Calculated properties

According to HSE06, the (001) face of TiPdP [Pnma] (14.6 Å thick film) has a computed band gap of 0.0 eV. At the r²SCAN+SOC level, NbCu2 [I4/mmm] shows a volume of 14 Å³/atom. At the HISS level, Te substituting for I in AlSeI [C2/m] (1 in 12) shows a computed gap between filled and empty levels of 1.785 eV, a net spin moment of the cell of 1 μB and a largest spin moment on one atom of 0.417 μB. According to r²SCAN+D3(BJ), Cd replacing Mg in BaMgPdZn [R3m] (1 in every 8 substituted) has a substitution energy of 0.0 eV. According to PBEsol, Co7Ni2AgCu2 [Cm] has a density of states within about 0.4 eV of the Fermi level of 1.205 states/eV per atom, a spin polarisation near the Fermi level of -70.56 % and a largest spin moment on one atom of 1.702 μB. According to PBEsol+D3(BJ), the (110) face of alpha-Li2O (4.9 Å thick film) has an electron affinity of 1.7 eV. According to PBEsol, La replacing Ce in a sheet of CeH2P2O6 (1 in every 4 substituted) has a substitution energy of 1.9 eV. According to r2SCAN, MnCu2Zn6 [C2/m] (remark: not the ground state) has a shortest distance between two atoms of 2.526 Å. According to r²SCAN+D3(BJ)-ATM, the (110) face of Hf5MoRu4 [P4/mmm] (4.5 Å thick film) has a work function of 4.0 eV. At the PBEsol level, a neutral Zn vacancy defect in Ca4ZnAl [P4/mmm] (supercell size: 24 atoms, reference: pure elements) shows a defect formation energy of 1.0 eV. At the HSE06 level, a neutral Ga vacancy defect (site 4 of 4) in ordered Ga0.8Al0.2As0.2Sb0.8 [Cm] (supercell size: 30 atoms, reference: pure elements) (remark: doubtful: it includes the strain energy of another functional's geometry) shows a defect formation energy of 3.1 eV. At the SevenNet-0 (machine-learned potential) level, Te substituting for As (site 3 of 3) in Al7N2As5 [Cm] (1 in 10) shows a substitution energy of 0.2 eV. According to HSE12s, a 2D slab of HfTaTi2Se8 [Cm] (1 ML) has a work function of 5.1 eV. At the r2SCAN level, a neutral Hf vacancy defect (site 2 of 2) in CaScHf2N4 [Imma] (32-atom simulation cell) shows a mean outward shift of the defect site's first shell of neighbours of 0.109 Å and a largest shift of a host atom of 0.154 Å. According to optB88-vdW, a neutral P-on-Ga antisite (next to 2 As and 2 Sb) in Ga6PAs2Sb3 [Cm] (36-atom cell) (remark: doubtful) has a computed gap between filled and empty levels of 0.000 eV. According to PBEsol+D3(BJ), Al substituting for Sn (next to 6 S) in Sn2S3Se [P3m1] (1 in 8) has a computed widest gap near the Fermi level of 0.509 eV and a computed gap between filled and empty levels of 0.000 eV. At the r2SCAN level, MgPtAs [F-43m] shows a volume of 19 Å³/atom. According to r2SCAN, a neutral Sb vacancy defect (site 1 of 3) in ordered In0.5Al0.5P0.25Sb0.75 [Pm] (32-atom simulation cell) (remark: doubtful) has a net spin moment of the cell of 0.333 μB and a largest spin moment on one atom of 0.036 μB. According to PBEsol, a neutral O vacancy (site 1 of 3) in SrGa2O4 [Ama2] (42-atom cell, from the pure elements) has a defect formation energy of 3.9 eV. At the BEEF-vdW level, the (100) face of BaIr2Sn2 [I4/mmm] (6.7 Å thick film) shows a density of states within about 0.2 eV of the Fermi level of 0.577 states/eV per atom. At the r²SCAN+rVV10 level, Hf2Ta4C5 [C2/m] shows a density of states within about 0.4 eV of the Fermi level of 0.295 states/eV per atom. According to SG4, the (11-20) face of LuLaO2 [R-3m] (5.1 Å thick film) (remark: doubtful: it includes the strain energy of another functional's geometry) has a surface energy of 1.6 J/m2. At the HLE16 level, the (110) surface of K3BAs2 [C2/c] (6.3 Å film) shows an electron affinity of 1.7 eV. According to rMS-RPBEl, the (010) surface of Ta5Pt [Cmmm] (13.5 Å film) has a work function of 4.5 eV.